First-principles data

tetragonal (P4mm) BaTiO3(001) sandwiched between SrO-terminated SrRuO3(001) electrodes under short-circuit conditions, TiO2-terminated film of 21 cation planes, cubic perovskite SrRuO3 electrodes coherently strained to the film, sharp interfaces, monodomain / LDA on r2SCAN+rVV10 geometries (remark: the same calculation in r2SCAN+rVV10 missed its lab check; a band edge may be pinned at the Fermi level; includes any change in the interface's bonding) / change in the electron barrier on polarization switching (pointing away from the electrode minus toward it) 0.76 eV
tetragonal (P4mm) PbTiO3(001) sandwiched between RuO2-terminated SrRuO3(001) electrodes under short-circuit conditions, PbO-terminated film of 17 cation planes, cubic perovskite SrRuO3 electrodes coherently strained to the film, sharp interfaces, monodomain / spin-polarized r2SCAN+rVV10 on geometries relaxed without spin (remark: the same calculation in r2SCAN+rVV10 missed its lab check; a band edge is near the Fermi level in r2SCAN+rVV10, so carriers may spill into the film; includes any change in the interface's bonding) / change in the electron barrier on polarization switching (pointing away from the electrode minus toward it) 1.26 eV
polar o-phase (Pca21) ZrO2 (111) layer between two grounded V-terminated VN (111) contacts, NaCl-type VN strained onto a film of 6 cation planes, sharp-interface monodomain model, polarization relative to the cubic CaF₂-type structure / spin-polarized r2SCAN+rVV10 on geometries relaxed without spin (remark: the same calculation in r2SCAN+rVV10 missed its lab check; the electrode is strained by up to 6.5%; an electrode reconstructed; includes any change in the interface's bonding) / change in the electron barrier on polarization switching (pointing away from the electrode minus toward it) -0.28 eV
a shorted capacitor of tetragonal (P4mm) KNbO3 (001) between Ir(001) electrodes, 17 cation planes thick, ending in NbO2, fcc Ir strained to fit the film, abrupt single-domain model / PBEsol on r2SCAN+rVV10 geometries (remark: the same calculation in r2SCAN+rVV10 missed its lab check; sensitive to the k-mesh; carriers spilled into the film in r2SCAN+rVV10, so barriers and fields reflect a pinned band edge, not the interface; includes any change in the interface's bonding) / change in the electron barrier on polarization switching (pointing away from the electrode minus toward it) 0.65 eV
a shorted capacitor of polar (Pca21) Hf0.5Zr0.5O2 (001) between W(110) electrodes, 8 cation planes thick, ordered alloy, bcc W strained to fit the film, abrupt single-domain model, polarization counted from cubic fluorite, with 1/2 O removed and 1/2 F added for each outermost cation at its top interface, at the bottom electrode / LDA on r2SCAN+rVV10 geometries (remark: the same calculation in r2SCAN+rVV10 missed its lab check; includes any change in the interface's bonding) / change in the electron barrier on polarization switching (pointing away from the electrode minus toward it) -0.21 eV
NiSi2/AlN/NiSi2 stack in short circuit ((0001)-oriented wurtzite film, Si-terminated (001) electrodes), monodomain film of 8 cation layers, NiSi2 in the fluorite structure strained to match it, abrupt interfaces / PBEsol on r2SCAN+rVV10 geometries (remark: the same calculation in r2SCAN+rVV10 missed its lab check; an electrode reconstructed; includes any change in the interface's bonding) / change in the electron barrier on polarization switching (pointing away from the electrode minus toward it) -0.67 eV
metal-ferroelectric-metal stack of (001)-oriented P4mm BaTiO3 and Ag(001) electrodes at zero bias, 17 cation planes thick, ending in TiO2, fcc Ag strained to fit the film, abrupt single-domain model / PBEsol with a finer k-mesh on r2SCAN+rVV10 geometries (remark: the same calculation in r2SCAN+rVV10 missed its lab check; sensitive to the k-mesh; sensitive to spin; carriers spilled into the film in r2SCAN+rVV10, so barriers and fields reflect a pinned band edge, not the interface; includes any change in the interface's bonding) / change in the electron barrier on polarization switching (pointing away from the electrode minus toward it) 0.12 eV
short-circuited Nb(110)/HfO2(001)/Nb(110) capacitor with a polar Pca2_1 film, film thickness 8 cation planes, BCC Nb electrodes strained to the film, sharp interfaces, single domain, cubic fluorite reference for P / PBEsol on r2SCAN+rVV10 geometries (remark: the same calculation in r2SCAN+rVV10 missed its lab check; includes any change in the interface's bonding) / change in the electron barrier on polarization switching (pointing away from the electrode minus toward it) -0.22 eV
wurtzite AlN(0001) capacitor with short-circuited W(110) electrodes, sharp-interface monodomain model, 10 cation planes, W (bcc, Im-3m) strained to the film's in-plane cell / r2SCAN+rVV10 (remark: this method missed its lab check; includes any change in the interface's bonding) / change in the electron barrier on polarization switching (pointing away from the electrode minus toward it) -0.88 eV / change in the electron barrier on polarization switching (pointing away from the electrode minus toward it, scaled to a thick film) -0.86 eV / effective screening length -0.028 Å
short-circuited Cu(111)/Hf0.5Zr0.5O2(001)/Cu(111) capacitor with a polar Pca2_1 film, 8 cation planes in the ordered alloy film, lattice mismatch taken up by straining the fcc copper, sharp-interface monodomain model, polarization relative to the cubic fluorite parent / RPBE on r2SCAN+rVV10 geometries (remark: the same calculation in r2SCAN+rVV10 missed its lab check; includes any change in the interface's bonding) / change in the electron barrier on polarization switching (pointing away from the electrode minus toward it) -0.44 eV
metal-ferroelectric-metal stack of (001)-oriented P4mm PbZr0.5Ti0.5O3 and Pt(001) electrodes at zero bias, 17 cation planes thick, ending in (Zr,Ti)O2, ordered alloy, fcc Pt strained to fit the film, abrupt single-domain model / LDA on r2SCAN+rVV10 geometries (remark: the same calculation in r2SCAN+rVV10 missed its lab check; includes any change in the interface's bonding) / change in the electron barrier on polarization switching (pointing away from the electrode minus toward it) 0.41 eV
wurtzite Al0.67Sc0.33N(0001) capacitor with short-circuited Ir(110) electrodes, 8 cation layers thick, ordered alloy with minority cations in zigzag chains, fcc Ir strained to match the film, abrupt interfaces, single domain / TASK on r2SCAN+rVV10 geometries (remark: the same calculation in r2SCAN+rVV10 missed its lab check; includes any change in the interface's bonding) / change in the electron barrier on polarization switching (pointing away from the electrode minus toward it) 0.70 eV
wurtzite Al0.67Sc0.33N(0001) capacitor with short-circuited Pt(111) electrodes, 8 cation planes thick, ordered alloy with zigzag chains of the rarer cation, fcc Pt strained to fit the film, abrupt single-domain model, with Al in place of all the outermost cations at its top interface, at the top electrode / spin-polarized r2SCAN+rVV10 on geometries relaxed without spin (remark: the same calculation in r2SCAN+rVV10 missed its lab check; includes any change in the interface's bonding) / change in the electron barrier on polarization switching (pointing away from the electrode minus toward it) 0.04 eV
metal-ferroelectric-metal stack of (001)-oriented P4mm BaTiO3 and Pd(001) electrodes at zero bias, 17 cation planes thick, ending in BaO, fcc Pd strained to fit the film, abrupt single-domain model / spin-polarized r2SCAN+rVV10 on geometries relaxed without spin (remark: the same calculation in r2SCAN+rVV10 missed its lab check; includes any change in the interface's bonding) / change in the electron barrier on polarization switching (pointing away from the electrode minus toward it) 0.33 eV
metal-ferroelectric-metal stack of (001)-oriented P4mm KNbO3 and Pt(001) electrodes at zero bias, 17 cation planes thick, ending in NbO2, fcc Pt strained to fit the film, abrupt single-domain model / TASK on r2SCAN+rVV10 geometries (remark: the same calculation in r2SCAN+rVV10 missed its lab check; sensitive to the k-mesh; carriers spilled into the film in r2SCAN+rVV10, so barriers and fields reflect a pinned band edge, not the interface; includes any change in the interface's bonding) / change in the electron barrier on polarization switching (pointing away from the electrode minus toward it) 0.61 eV
a shorted capacitor of polar (Pca21) Hf0.5Zr0.5O2 (001) between Mo(110) electrodes, 8 cation planes thick, ordered alloy, bcc Mo strained to fit the film, abrupt single-domain model, polarization counted from cubic fluorite, with 1/2 O removed for each outermost cation at its top interface, at the bottom electrode / r2SCAN+rVV10 (remark: this method missed its lab check; includes any change in the interface's bonding) / change in the electron barrier on polarization switching (pointing away from the electrode minus toward it) 0.13 eV / change in the electron barrier on polarization switching (pointing away from the electrode minus toward it, scaled to a thick film) 0.14 eV / effective screening length 0.012 Å
FE BaTiO3 (tetragonal, P4mm, (001) orientation) between the Ru-terminated faces of two RuAl(001) electrodes shorted together, 16 cation planes thick, ending in TiO2 below and BaO above, CsCl-type RuAl strained to fit the film, abrupt single-domain model, at the bottom electrode / PBEsol with a finer k-mesh on r2SCAN+rVV10 geometries (remark: the same calculation in r2SCAN+rVV10 missed its lab check; the electrode is strained by up to 5.9%; carriers spilled into the film in r2SCAN+rVV10, so barriers and fields reflect a pinned band edge, not the interface; includes any change in the interface's bonding) / change in the electron barrier on polarization switching (pointing away from the electrode minus toward it) 0.45 eV
TiN/Al0.67Sc0.33N/TiN stack in short circuit ((0001)-oriented wurtzite film, Ti-terminated (111) electrodes), 8 cation planes thick, ordered alloy with zigzag chains of the rarer cation, rock-salt TiN strained to fit the film, abrupt single-domain model, with 2/3 N added for each outermost cation at its top interface, at the bottom electrode / PBEsol on r2SCAN+rVV10 geometries (remark: the same calculation in r2SCAN+rVV10 missed its lab check; the electrode is strained by up to 5.6%; an electrode reconstructed; includes any change in the interface's bonding) / change in the electron barrier on polarization switching (pointing away from the electrode minus toward it) -0.95 eV
short-circuited Ru(0001)/Hf0.5Zr0.5O2(111)/Ru(0001) capacitor with a polar Pca2_1 film, 6 cation planes thick, ordered alloy, hcp Ru strained to fit the film, abrupt single-domain model, polarization counted from cubic fluorite, with 1/4 O added for each outermost cation at its top interface, at the top electrode / RPBE on r2SCAN+rVV10 geometries (remark: the same calculation in r2SCAN+rVV10 missed its lab check; includes any change in the interface's bonding) / change in the electron barrier on polarization switching (pointing away from the electrode minus toward it) -0.07 eV
a shorted capacitor of polar (Pca21) ZrO2 (001) between Re(0001) electrodes, 8 cation planes thick, hcp Re strained to fit the film, abrupt single-domain model, polarization counted from cubic fluorite / PBEsol on r2SCAN+rVV10 geometries (remark: the same calculation in r2SCAN+rVV10 missed its lab check; the electrode is strained by up to 6.0%; includes any change in the interface's bonding) / change in the electron barrier on polarization switching (pointing away from the electrode minus toward it) -0.53 eV
metal-ferroelectric-metal stack of (001)-oriented P4mm PbZr0.5Ti0.5O3 and Ag(001) electrodes at zero bias, 17 cation planes thick, ending in PbO, ordered alloy, fcc Ag strained to fit the film, single domain / TASK on r2SCAN+rVV10 geometries (remark: the same calculation in r2SCAN+rVV10 missed its lab check; an interface reacted; includes any change in the interface's bonding) / change in the electron barrier on polarization switching (pointing away from the electrode minus toward it) 0.37 eV
wurtzite AlN(0001) capacitor with short-circuited Ag(110) electrodes, single-domain film of 8 cation layers, abrupt interfaces, fcc-Ag coherently strained to the film / RPBE on r2SCAN+rVV10 geometries (remark: the same calculation in r2SCAN+rVV10 missed its lab check; the electrode is strained by up to 7.0%; an electrode reconstructed; includes any change in the interface's bonding) / change in the electron barrier on polarization switching (pointing away from the electrode minus toward it) 1.30 eV
metal-ferroelectric-metal stack of (001)-oriented P4mm PbZr0.5Ti0.5O3 and Al(001) electrodes at zero bias, 17 cation planes thick, ending in (Zr,Ti)O2, ordered alloy, fcc Al strained to fit the film, abrupt single-domain model / RPBE on r2SCAN+rVV10 geometries (remark: the same calculation in r2SCAN+rVV10 missed its lab check; carriers spilled into the film in r2SCAN+rVV10, so barriers and fields reflect a pinned band edge, not the interface; includes any change in the interface's bonding) / change in the electron barrier on polarization switching (pointing away from the electrode minus toward it) -0.74 eV
a shorted capacitor of wurtzite AlN (0001) between Zr-ended ZrB2(0001) electrodes, 8 cation planes thick, AlB2-type ZrB2 strained to fit the film, abrupt single-domain model / RPBE on r2SCAN+rVV10 geometries (remark: the same calculation in r2SCAN+rVV10 missed its lab check; includes any change in the interface's bonding) / change in the electron barrier on polarization switching (pointing away from the electrode minus toward it) -2.06 eV